Within rev-vdW-DF2, CHC adsorbed on CN-precovered Ru(0001) with 3.9 CN per nm² (simulation cell of 1.02 nm² in the surface plane) is found to have a sum of net atomic Bader charges over the adsorbate of -0.67 e, an adsorption-induced work function shift Δφ of -0.20 eV and a highest harmonic vibrational frequency of the adsorbate of 3060 cm-1.
Within rev-vdW-DF2, SiH4 on O-precovered Mo(110) (10.7 O/nm²) (simulation cell of 1.12 nm² in the surface plane) (remark: an adsorbed state may be short-lived; it may split as it lands; the layer has a lower arrangement that the search missed) is found to have a sum of net atomic Bader charges over the adsorbate of 0.02 e, an adsorption-induced work function shift Δφ of -0.33 eV and a highest harmonic vibrational frequency of the adsorbate of 2199 cm-1.
ZrCp(NMe2)3 adsorbed on α-cristobalite SiO2(101) with 2.4 OSiMe3 and 2.4 OH per nm² (coverage 0.61 per nm², intact) was studied in r2SCAN+rVV10 (remark: distant slab atoms move, so it may depend on the cell's size; one of several forms of this termination), where its adsorbate charge state from Bader charge analysis (net charge, electron gain negative) equals 0.01 e and its vacuum-level change caused by the adsorbate equals 0.11 eV.
Within r2SCAN+rVV10, ClF3 on the 2×1 Si(100) surface, each dimer half OH- and half H-terminated, with the OH ends all on one side of the row (intact molecule, surface coverage 0.85 nm^-2) (remark: at best metastable, as a reacted form is lower in r2SCAN+rVV10) is found to have an adsorbate charge state from Bader charge analysis (net charge, electron gain negative) of -0.20 e and a vacuum-level change caused by the adsorbate of 0.56 eV.
Within rev-vdW-DF2, CO2 adsorbed on Rh(111) precovered with 6.0 O per nm² (1.01 nm² cell) is found to have a sum of net atomic Bader charges over the adsorbate of 0.00 e, an adsorption-induced work function shift Δφ of -0.24 eV and a highest harmonic vibrational frequency of the adsorbate of 2323 cm-1.
Within rev-vdW-DF2, N2 adsorbed on NH-precovered Ir(111) with 3.9 NH per nm² (simulation cell of 1.03 nm² in the surface plane) (remark: the layer rearranges into a lower form than its reference; the search may have missed a lower arrangement of the layer) is found to have a sum of net atomic Bader charges over the adsorbate of -0.24 e, an adsorption-induced work function shift Δφ of 0.17 eV and a highest harmonic vibrational frequency of the adsorbate of 2113 cm-1.